Calculated properties

- platinum (Pt) (No. 225), Au_Pt at the 60° 1/2⟨110⟩ dislocation, Burgers vector b = 1/2⟨110⟩, ξ = ⟨110⟩, glide on (111), linear defect density of 1 per 8.3 Å: PBEsol Au nearest-neighbour distance in bulk 2.78 Å, Löwdin partial charge of Au in bulk material 0.43 e
- cobalt (Co) (No. 194), Au at an Co lattice site, (0001)⟨11-20⟩ edge dislocation,, slip vector 1/3⟨11-20⟩, slip plane (0001), line sense along ⟨1-100⟩, linear defect density 1 per 8.7 Å: RPBE nearest-neighbor distance of Au at the dislocation core 2.56 Å, Löwdin atomic charge of Au at the dislocation core 0.28 e, m_Hirshfeld(Au) at the dislocation core 0.07 Bohr magnetons, core-centre distance of the minimum-energy site 3.1 Å, excess Voronoi volume of the lowest-energy site, evaluated in the undecorated dislocation core 6.3 %